First-principles data

| formula | space group | case | theory | remark | result |
|---|---|---|---|---|---|
| germanium | - | H-Sn pair (H_i–Sn_Ge), total spin moment of 1 μB in the 0 charge state and 0 μB in the -1 charge state | HSE06 + one-dimensional multiphonon theory | one charge is never the lowest (negative U); from an extrapolated curve; such values missed their lab check badly, and real capture can be far faster | hole trapping cross-section at 150 K, direct multiphonon mechanism, trap charge -1 before capture 2.3e-14 cm² |
| ordered Hf0.5Zr0.5O2 | Pc | Y substituting for Hf (YHf), total magnetic moment 2 μB for q = +1 and 1 μB for q = 0, metastable configuration at q = 0 | HSE06 + one-dimensional multiphonon theory | the same atoms are lower as another defect; the host also self-traps holes; from an extrapolated curve; such values missed their lab check badly, and real capture can be far faster | hole trapping cross-section at 150 K, direct multiphonon mechanism, trap charge 0 before capture 4.5e-15 cm² |